Simulation summary

Q: What does DFT (LDA) give for ThN (space group Fm-3m) (on the lattice of ScN)?
A: The density of states within about 0.2 eV of the Fermi level is 0.380 states/eV per atom and the mean Fermi velocity is 9.576 10⁵ m/s.

Q: What does DFT-r2SCAN give for tetragonal AgLaSi (space group I41md) ((001)-plane biaxial strain: +1.2%)?
A: The density of states within about 0.2 eV of the Fermi level is 0.668 states/eV per atom, the energy relative to the unstrained cell is 2.649 meV/atom and the mean in-plane stress, positive in tension is 1.398 GPa.

Task: estimate the DFT-r2SCAN result for TiN (space group P-62m).
Answer: density of states within about 0.2 eV of the Fermi level 0.846 states/eV per atom

Task: estimate the WC result for Hf3PtCu2 (space group P4/mmm).
Answer: density of states within about 0.2 eV of the Fermi level 0.924 states/eV per atom

Task: estimate the DFT (LDA) result for rhombohedral GeSc2Se4 (space group R3m).
Answer: density of states within about 0.2 eV of the Fermi level 0.208 states/eV per atom

Task: estimate the DFT-HSE06 result for tetragonal VHf3CN2 (space group I4mm).
Answer: density of states within about 0.2 eV of the Fermi level 0.349 states/eV per atom

Q: What does TPSS give for Ca2NiPd (space group Fm-3m) (on the lattice of Ca2PtPd)?
A: The density of states within about 0.2 eV of the Fermi level is 0.445 states/eV per atom.

Q: What does TM give for TiRh2Ge2 (space group I4/mmm) (+3% biaxial strain in the (001) plane)?
A: The density of states within about 0.2 eV of the Fermi level is 0.700 states/eV per atom.